Sc2AuZn16 (R3m); r2SCAN; calculated electronic band gap E$_g$ with SOC included: 0.00 eV
Fe$_2$IrO$_6$ (P4$_2$/mnm, no. 136); r2SCAN+U; calculated electronic band gap E$_g$ with SOC included: 0.00 eV
Hf$_2$ZrPd$_4$P$_4$ (Pm, no. 6); HSE06; calculated electronic band gap E$_g$ with SOC included: 0.00 eV
Tl3InS2 (C2/m); HSE06; calculated electronic band gap E$_g$ with SOC included: 0.00 eV